When 2H-LiNbS2 is calculated with r2SCANh, the energy change on hydrolysis to give H2S is -0.28 eV per H₂O.
When LiMoS2 in P-1 is calculated with r2SCANh (remark: the crystal is unstable), the energy change on hydrolysis to give H2S is -0.14 eV per H₂O.